DFT (PBEsol) gives a neutral Bi vacancy (site 1 of 4) in Ca4Ag3Bi8 (P-4m2) (30-atom cell) a D(E) averaged from about 0.4 eV below to about 0.4 eV above EF of 0.510 states/eV per atom.

DFT (PBEsol) gives an aluminum-for-cobalt substitution (Al_Co) in Y2CoAg (P4/mmm) (1 of 8 replaced) a D(E) averaged from about 0.4 eV below to about 0.4 eV above EF of 0.734 states/eV per atom, a spin polarisation in the vicinity of the Fermi level of -4.12 % and a highest spin moment of any atom of 0.853 Bohr magnetons.

TM gives a chlorine-for-bromine substitution (Cl_Br) in Ca3Cu2O4Br2 (I4/mmm) (x_Cl = 25%) a D(E) averaged from about 0.4 eV below to about 0.4 eV above EF of 0.146 states/eV per atom.

DFT-LDA gives an indium-for-germanium substitution (In_Ge) (site 5 of 8) in Sn3Ge8Si3 (Cm) (1 of 16 replaced) a D(E) averaged from about 0.4 eV below to about 0.4 eV above EF of 0.147 states/eV per atom.

HLE17 predicts that Sb substituting for P (6-fold site) in WP2 (C2/m) (1 in 24) has a D(E) averaged from about 0.4 eV below to about 0.4 eV above EF of 0.356 states/eV per atom.

DFT (PBEsol) gives InBiO2 (R-3m) a D(E) averaged from about 0.4 eV below to about 0.4 eV above EF of 0.142 states/eV per atom.

HSE06 hybrid DFT predicts that a neutral native gallium interstitial (Ga_i) in Sc2Pd2Ga (Immm) (periodic cell with 30 atoms) has a D(E) averaged from about 0.4 eV below to about 0.4 eV above EF of 0.456 states/eV per atom.

DFT-LDA gives ZnWN2 (P6_3mc) a D(E) averaged from about 0.4 eV below to about 0.4 eV above EF of 0.053 states/eV per atom.

AM05 predicts that a neutral zinc-site vacancy (V_Zn) in Zr2Pd4ZnAl (P-3m1) (periodic cell with 72 atoms) has a D(E) averaged from about 0.4 eV below to about 0.4 eV above EF of 0.578 states/eV per atom.

HSE06 hybrid DFT predicts that a mercury-for-gallium substitution (Hg_Ga) in LaRh3Ga2 (P6/mmm) (x_Hg = 16.7%) has a D(E) averaged from about 0.4 eV below to about 0.4 eV above EF of 0.391 states/eV per atom.

r2SCAN+rVV10 gives a neutral palladium-site vacancy (V_Pd) (site 2 of 4) in Fe3Co2Pd4Ni3 (Pmm2) (periodic cell with 48 atoms) a D(E) averaged from about 0.4 eV below to about 0.4 eV above EF of 0.598 states/eV per atom, a spin polarisation in the vicinity of the Fermi level of -53.59 %, a total spin magnetic moment of the cell of 66.84 Bohr magnetons and a highest spin moment of any atom of 3.400 Bohr magnetons.

HSEsol predicts that LaAlGe2 (P-3m1) has a D(E) averaged from about 0.4 eV below to about 0.4 eV above EF of 0.284 states/eV per atom, a polycrystalline shear modulus in the Voigt-Reuss-Hill approximation of 35.39 GPa, a VRH Young's modulus of 91.99 GPa, a C11 of 117.7 GPa, a C12 of 63.40 GPa and a C13 of 50.03 GPa.

DFT (PBEsol) predicts that Y substituting for Np in NpTe (Fm-3m) (1 in 16) has a D(E) averaged from about 0.4 eV below to about 0.4 eV above EF of 3.195 states/eV per atom, a spin polarisation in the vicinity of the Fermi level of 85.96 %, a total spin magnetic moment of the cell of 66.73 Bohr magnetons and a highest spin moment of any atom of 3.895 Bohr magnetons.

HSE06 hybrid DFT predicts that a neutral phosphorus-site vacancy (V_P) in Y6GeP2Se3 (P-1) (periodic cell with 36 atoms) has a D(E) averaged from about 0.4 eV below to about 0.4 eV above EF of 0.274 states/eV per atom.

SOGGA predicts that Co substituting for Ni (site 2 of 3) in Fe3Pt2Ni5 (P4/mmm) (20% Co) has a D(E) averaged from about 0.4 eV below to about 0.4 eV above EF of 1.115 states/eV per atom, a spin polarisation in the vicinity of the Fermi level of -44.90 %, a total spin magnetic moment of the cell of 12.75 Bohr magnetons and a highest spin moment of any atom of 2.709 Bohr magnetons.

DFT (PBEsol) gives Zr5N2 (P-1) a D(E) averaged from about 0.4 eV below to about 0.4 eV above EF of 0.711 states/eV per atom.

DFT (PBEsol) gives a magnesium-for-tin substitution (Mg_Sn) in CaGa2Sn (Pnma) (1 of 8 replaced) a D(E) averaged from about 0.4 eV below to about 0.4 eV above EF of 0.286 states/eV per atom.

r2SCAN meta-GGA gives a lead-for-magnesium substitution (Pb_Mg) in MgYPd2 (P4/mmm) (1 of 8 replaced) a D(E) averaged from about 0.4 eV below to about 0.4 eV above EF of 0.408 states/eV per atom.

DFT (PBEsol) gives YbAuIn2 (Cmcm) (remark: doubtful: two programs disagree under PBEsol) a D(E) averaged from about 0.4 eV below to about 0.4 eV above EF of 3.394 states/eV per atom.

r2SCAN meta-GGA predicts that LaCoO3 (Pnma) (remark: doubtful: the average over energy may be far from the value at the Fermi level itself, and can even change the other way) has a D(E) averaged from about 0.4 eV below to about 0.4 eV above EF of 0.123 states/eV per atom.

HSE06 hybrid DFT gives VPd6Au2 (C2/m) a D(E) averaged from about 0.4 eV below to about 0.4 eV above EF of 0.424 states/eV per atom, a spin polarisation in the vicinity of the Fermi level of 4.55 % and a highest spin moment of any atom of 1.881 Bohr magnetons.

HISS gives a neutral indium-site vacancy (V_In) (site 5 of 5) in Pd2Ni2AgIn5 (P3m1) (periodic cell with 30 atoms) a D(E) averaged from about 0.4 eV below to about 0.4 eV above EF of 0.347 states/eV per atom.

HISS predicts that a neutral native silver interstitial (Ag_i) in Pd6AgBi (P4/mmm) (periodic cell with 32 atoms) has a D(E) averaged from about 0.4 eV below to about 0.4 eV above EF of 0.350 states/eV per atom.

HSE06 hybrid DFT gives a sodium-for-silicon substitution (Na_Si) in D88 Ti5Si3 (1 of 12 replaced) a D(E) averaged from about 0.4 eV below to about 0.4 eV above EF of 0.501 states/eV per atom.